DFT results

Li<sub>5</sub>GeS<sub>2</sub> [P-3m1, #164] by hybrid DFT (HSE06) → theoretical band gap 1.4 eV
InGaF6 [R-3] by DD-r2SCANH with spin-orbit coupling → theoretical band gap 10.5 eV
Mg3Ga2W4O18 [P321], no spin by DFT (r2SCAN) → theoretical band gap 2.8 eV
germanium monosulfide [I4<sub>1</sub>/acd, #142] by hybrid DFT (HSE06) → theoretical band gap 1.6 eV [expt.: GeS (Pnma): band gap = 1.65 eV]
Ti<sub>9</sub>Pt<sub>7</sub>N<sub>2</sub> [Pm-3m, #221] by DFT (r2SCAN) → theoretical band gap 0.0 eV
Y6BiTe7I7 [R32] by r2SCAN+D4 → theoretical band gap 2.2 eV
Li7BiS2 [I41md] by HSE06 with spin-orbit coupling → theoretical band gap 2.5 eV
Ba3Sr3Sc2Ir2O12 [R32] by hybrid DFT (HSE06) → theoretical band gap 3.7 eV
SrMgTe<sub>2</sub> [P2<sub>1</sub>/c, #14] by hybrid DFT (HSE06) → theoretical band gap 2.7 eV
Ca<sub>3</sub>Al<sub>2</sub>As<sub>2</sub>P<sub>2</sub> [C2/c, #15] by hybrid DFT (HSE06) → theoretical band gap 1.9 eV
Cs<sub>2</sub>Sr<sub>2</sub>Te<sub>3</sub> [R-3m, #166] by G0W0 with spin-orbit coupling → theoretical band gap 2.8 eV
LaY2Ag3F12 [P3] by hybrid DFT (HSE06) → theoretical band gap 4.8 eV
Cu2InAlSe4 [I-4] by hybrid DFT (HSE06) → theoretical band gap 1.5 eV
Ac2O2Te [I4/mmm] by hybrid DFT (HSE06) → theoretical band gap 2.9 eV
vanadium disulfide [P1, #1] by r2SCAN+U+rVV10 → theoretical band gap 0.0 eV
Ti3CO2 [Fddd] by DFT (r2SCAN) → theoretical band gap 0.0 eV
Ge4As2Te7 [R-3m] by hybrid DFT (HSE06) → theoretical band gap 0.3 eV
BiSbSe<sub>2</sub>S<sub>2</sub> [Cmc2<sub>1</sub>, #36] by r2SCAN+rVV10 → theoretical band gap 1.2 eV
La<sub>8</sub>Ti<sub>7</sub>IrNb<sub>7</sub>WO<sub>48</sub> [P1, #1] by r2SCANh → theoretical band gap 1.8 eV
Al<sub>4</sub>B<sub>6</sub>O<sub>15</sub> [P2<sub>1</sub>, #4] by r2SCAN+rVV10 → theoretical band gap 5.7 eV
Pa2U2Hf5P10 [P-1] by DFT (r2SCAN) → theoretical band gap 0.0 eV
WSiO5 [P4/n] by hybrid DFT (HSE06) → theoretical band gap 4.6 eV
ZnP<sub>2</sub>I [P2<sub>1</sub>/c, #14] by hybrid DFT (HSE06) → theoretical band gap 2.2 eV
GdAgHg<sub>4</sub>Cd<sub>6</sub>Te<sub>6</sub>Se<sub>6</sub> [P1, #1] by hybrid DFT (HSE06) → theoretical band gap 0.8 eV
ordered Hg<sub>0.25</sub>Zn<sub>0.75</sub>Te [Pmc2<sub>1</sub>, #26] by hybrid DFT (HSE06) → theoretical band gap 1.5 eV
Cs<sub>4</sub>Hg<sub>2</sub>Br<sub>3</sub> [P4/mmm, #123] by r2SCAN+rVV10 → theoretical band gap 0.0 eV
Au4InSb4P8F47 [P1] by HSE06+D3 → theoretical band gap 2.9 eV
lanthanum arsenate [I4<sub>1</sub>/a, #88] by hybrid DFT (HSE06) → theoretical band gap 6.3 eV
Cu<sub>3</sub>PaTe<sub>4</sub> [P-43m, #215] by hybrid DFT (HSE06) → theoretical band gap 1.2 eV
LiMgGa3SiTe2Se6 [P1] by hybrid DFT (HSE06) → theoretical band gap 2.8 eV
LT-hafnium molybdate by hybrid DFT (HSE06) → theoretical band gap 4.8 eV
ZrNTe [P4/nmm] by DFT (r2SCAN) → theoretical band gap 0.0 eV